Calculated properties

| Crystal | Symmetry | Case | Theory | Remark | Result |
|---|---|---|---|---|---|
| low-density a-InGaZnO4 model with ρ = 5.53 g·cm⁻³ | - | In atom (bonded to 5 O; 3.95 Å from the defect) at interstitial H (charge +1; as a hydroxyl; nearest metals Ga at 2.3 Å, Ga at 2.3 Å, Zn at 2.5 Å, In at 2.9 Å and In at 3.0 Å) | HSE06 on r2SCAN geometries | such values missed their lab check, which had only other elements; a learned potential made the glass; includes a lasting rearrangement of the glass | quadrupole coupling C_Q of ¹¹⁵In 144 MHz |
| a-Ga-Zn-O (cation ratio Ga:Zn = 1:2) | - | H atom (neighbours Ga at 1.55 Å (which has 3 O); nearest O at 2.74 and 2.85 Å) at an O vacancy holding one H (charge 0; as H on metal; the missing O was bonded to 2 Ga and 2 Zn; nearest metals Ga at 1.8 Å, Zn at 2.6 Å, Zn at 2.8 Å, Zn at 3.3 Å and Ga at 3.4 Å) | DFT-r2SCAN | a learned potential made the glass; this form is never the stable one in HSE06 | net s spin on the atom (in its PAW sphere) 0.002 electrons |
| GaN (space group P63mc) doped with 1.2×10²¹ cm⁻³ Se (2.78% of the N sublattice) | - | periodic dopants in charge state q = 0, undoped lattice parameters from r2SCAN | DFT-r2SCAN | the same calculation in HSE06 missed its lab check | change from spin-orbit coupling in the optical effective mass (undoped host with as many electrons in rigid bands) 0.0 % |
| amorphous multicomponent oxide with In, Ga and Zn cations in a mole ratio of 3:1:1 | - | O atom (bonded to 3 In; 3.05 Å from the defect) at interstitial H (charge -1; as H on metal; nearest metals In at 1.9 Å, In at 2.0 Å, In at 2.7 Å, Zn at 2.9 Å and In at 3.2 Å) | HSE06 on r2SCAN geometries | such values missed their lab check; a learned potential made the glass; usually not the lowest form at this charge; includes a lasting rearrangement of the glass | quadrupole coupling C_Q of ¹⁷O 5.79 MHz |
| SiH2F2* decomposition to SiHF2* + H* on the Si termination of C49-TiSi2(021) in the a < c < b cell setting | - | - | harmonic transition-state theory on RPBE//rev-vdW-DF2 | the reactant is unbound in this method, so this means little | log10 of the forward rate constant in s⁻¹ (200 °C) 11.3; log10 of the forward rate constant in s⁻¹ (300 °C) 11.5; log10 of the forward rate constant in s⁻¹ (400 °C) 11.6 |
| CHCHCHC* + O* → CCHCHC* + OH* step on the (110) surface of Mo | - | - | harmonic transition-state theory on rev-vdW-DF2 | this method missed its lab check on barriers | log10 of the forward rate constant in s⁻¹ (200 °C, per site at unit coverages) -0.1; log10 of the forward rate constant in s⁻¹ (300 °C, per site at unit coverages) 2.2; log10 of the forward rate constant in s⁻¹ (400 °C, per site at unit coverages) 3.8; log10 of the backward rate constant in s⁻¹ (300 °C, per site at unit coverages) 9.1 |
| phosphosilicate glass with one P to eight Si (modelled as Si32P4O74) | - | one Ne atom, at one cell's lowest site, centred 2.93 Å from the nearest atom of the undisturbed glass, closest contact Ne to O 2.94 Å, at rest | r2SCAN+rVV10 | the glass is a bond-switching model | harmonic wavenumber of the guest with the glass held still (highest mode) 90 cm-1; harmonic wavenumber of the guest with the glass held still (2nd highest mode) 60 cm-1; harmonic wavenumber of the guest with the glass held still (3rd highest mode) 30 cm-1 |
| a shorted capacitor of polar (Pca21) HfO2 (001) between Pd(111) electrodes | - | 8 cation planes thick, fcc Pd strained to fit the film, abrupt single-domain model, polarization counted from cubic fluorite | r2SCAN+rVV10 | not checked against measurements; the electrode is strained by up to 5.3%; an electrode reconstructed | out-of-plane zero-field polarization of the structure in the film's middle (counted from cubic fluorite) 60.6 μC/cm²; electric displacement field in the film's middle 61.7 μC/cm²; out-of-plane strain in the film's middle (relative to the bulk at the same in-plane lattice) -0.3 % |
| the gas-phase ion-pair formation e⁻ + CH3CF=CH2 → CH3CCH2⁺ + F⁻ + e⁻ | - | parent molecule: 2-fluoropropene | PBE0-D3(BJ)//ωB97X-D3(BJ) | not checked against measurements | thermochemical threshold energy at 0 K 9.52 eV |
| amorphous SiO2 bearing 4.1 silicon-bound CH3 groups per square nanometer | - | S atom (in a molecule with no bond to the surface; bonded to 3 O and C) of intact adsorbed MeSO3H, at a coverage of 0.69/nm² | HSE06 ΔSCF on r2SCAN+rVV10 geometries | its lab check passed, but had no case like this; one small patch, and a learned potential made the glass | core-level S 2p3/2 binding energy (from the vacuum level of the adsorbate-free surface, calibrated to one measured line) 173.45 eV |
| a-In-Ga-O (cation ratio In:Ga = 1:1) | - | O atom (neighbours Ga at 1.82 Å (which has 4 O), In at 2.08 Å (5 O), In at 2.15 Å (6 O)), quenched structure 1, no defects, broadening of 1 eV, energy axis shifted so the ZnO peak matches experiment | r2SCAN with a full core hole | such values missed their lab check; a learned potential made the glass | onset of the O K-edge absorption (where the cross-section reaches 0.25 Mb) 531.93 eV; centroid of the O K-edge absorption (over 528 to 548 eV) 538.73 eV; peak energy of the O K-edge absorption (1st of 4 peaks) 533.7 eV; peak energy of the O K-edge absorption (2nd of 4 peaks) 536.6 eV; peak energy of the O K-edge absorption (3rd of 4 peaks) 541.6 eV; peak energy of the O K-edge absorption (4th of 4 peaks) 545.9 eV |
| clean W(110) | - | reaction Hf(MeCp)2Me(OMe) → C14H19HfO* + H* (by C-H scission; Hf(MeCp)2Me(OMe) = methoxo(methyl)bis(methylcyclopentadienyl)hafnium) at a full inhibitor layer of butanethiol (bound by BuSH → C4H9* + S* + ½ H2; 2.7 per nm²), 10 Pa gas pressure, 1.48 nm² cell | transition-state theory on optB88-vdW//r2SCAN+rVV10 | not checked against measurements; assumes that the H is carried off; with estimated vibrations | log10 of the net rate per site in s⁻¹, ignoring competing reactions (150 °C) -4.0; log10 of the net rate per site in s⁻¹, ignoring competing reactions (250 °C) -4.1; log10 of the net rate per site in s⁻¹, ignoring competing reactions (350 °C) -4.1 |
| reaction MoO2Cl2* + SiH3* → MoO2Cl* + SiH3Cl* on Si-terminated hexagonal MoSi2(10-11) | - | - | rev-vdW-DF2 | this method missed its lab check; further bonds break past the saddle | activation barrier from the separately adsorbed reactants 0.98 eV |
| one Mo atom on defective free-standing monolayer 1H-MoS2 (a single V_S in the upper face) under 2% biaxial tension | - | - | rev-vdW-DF2 on r2SCAN+rVV10 geometries | the same calculation in r2SCAN+rVV10 missed its lab check; the top is a crossing of two electronic states | energy relative to the free atom (at the transition state for passing through) -1.76 eV; energy relative to an adatom on the pristine sheet (at the transition state for passing through) 0.15 eV |
| surface-hydroxylated m-HfO2(-111) (2.3 OH_t and 2.3 OH_br per nm²) | - | C atom (in CO2; bonded to 2 O, and to O of the surface) of reacted CO2 (turned into CHO3 (with OH from the slab, on Hf)), at a coverage of 0.76/nm² | r2SCAN on r2SCAN+rVV10 geometries | other products may be lower; less sure, as electrons probably drifted into a level that the hole pulls down | Bader charge of C (with the core hole, counting its charge) 1.00 e; adsorbate's gain of Bader electrons with the core hole (which overstates the charge transfer) 0.87 |
| the reactant complex of the gas-phase protolysis RuOF4 + N2H4 → RuO(NH2NH)F3 + HF | - | singlet | ωB97M-V//ωB97X-D3(BJ) | not checked against measurements; spin-contaminated | enthalpy at 298 K relative to the separated reactants -105.4 kJ/mol |
| alpha-Al2O3 | R-3c | Hf on Al's site, neutral, 1 unpaired electron, 1e20 defects/cm³ | r2SCAN + T-matrix and Boltzmann transport | this method missed its lab check; leaves out scattering by the defect's spin or reorientation | mean phonon-defect scattering rate from the mass change alone (2 THz) 3.8 ns⁻¹; mean phonon-defect scattering rate from the mass change alone (3 THz) 57 ns⁻¹; mean phonon-defect scattering rate from the mass change alone (4 THz) 550 ns⁻¹; mean phonon-defect scattering rate from the mass change alone (6 THz) 90 ns⁻¹; mean phonon-defect scattering rate from the mass change alone (8 THz) 71 ns⁻¹; mean phonon-defect scattering rate from the mass change alone (12 THz) 43 ns⁻¹ |
| C in place of one Rh atom 3.3 Å below the Si-terminated MnP-type RhSi(011) surface | - | axes b < a < c, C relaxes off the site | rev-vdW-DF2 | a whole plane shifted sideways, so it may depend on the slab's size | height of C above the clean surface's top atoms -3.53 Å; displacement of C from the lattice site 1.02 Å; distance from C to the nearest Si 1.86 Å; distance from C to the nearest Rh 2.22 Å; Bader charge of C -2.36 e; largest displacement of a host atom 1.17 Å |
| the gas-phase abstraction MoO2I2 + H → MoO2I + HI | - | - | r2SCAN-D4//ωB97X-D3(BJ) | the same calculation in ωB97M-V missed its lab check on activation energies; the saddle lies below the separated products; part of the path wasn't followed, so the barrier may be higher; a far lower saddle may exist | transition-state enthalpy at 298 K (relative to the separated reactants, doublet path) -62.6 kJ/mol |
| an O vacancy with added 2 H near the interface of amorphous Al2O3 on amorphous InGaZnO4 | - | 2.4 Å into the amorphous InGaZnO4 from interface 1 | HISS | one site in one model; the glass itself may hold the carrier; the passivant doesn't stay bonded at the defect; a nearby site is lower; a lower state of another sort isn't counted; includes a wider rearrangement of the stack; the same calculation in HSE06 missed its lab check | transition level above valence band of amorphous InGaZnO4 (+4/+2) 2.90 eV |
| O vacancy plus 2 H near the a-SiO2/a-InGaZnO4 heterointerface, model 2 | - | distance from interface 1 into the amorphous SiO2: 5.7 Å | DFT-r2SCAN | one site in one model; not checked against measurements | binding energy (positive if bound) relative to 2 separate atoms of interstitial H 5.0 Å into the amorphous SiO2 (Fermi level at the CBM of amorphous InGaZnO4) 1.16 eV |
| bare Ru(0001) | - | MoCl5 adsorbed on a full inhibitor layer of pyridine (bound by pyridine → pyridine*; 2.5 per nm²), 1.57 nm² cell | r2SCAN+rVV10 | - | shortest distance from the molecule's Cl to the surface's Ru 2.49 Å; height of the precursor's Mo above the undisturbed layer's top heavy atom 1.8 Å; net Bader charge of the adsorbed molecule -1.26 e |
| otherwise H-passivated 4H-SiC(000-1) surface with bilayer-high steps | - | reaction C3H8(g) → CH(CH3)2* + H* (dissociative adsorption; CH(CH3)2 goes to the Si atom and H to the C atom) at an atom of a step's edge and a top atom bonded to it (bare Si and bare C), 2.62 nm² surface cell | RPBE//r2SCAN+rVV10 | not checked against measurements | adsorption energy before reaction (negative if bound) 0.24 eV; reaction energy (from the separated reactants to the product) -1.13 eV |
| CHNH* dissociation to CNH* + H* on the NiAl(110) surface exposing both Al and Ni | - | - | rev-vdW-DF2 | this method missed its lab check | activation barrier from the adsorbed reactant 0.99 eV |